Computed values

With PBEsol, we obtain for NiAs-type chromium arsenide [P6₃/mmc, hexagonal] (remark: doubtful) a mean Fermi velocity of 3.642 10⁵ m/s.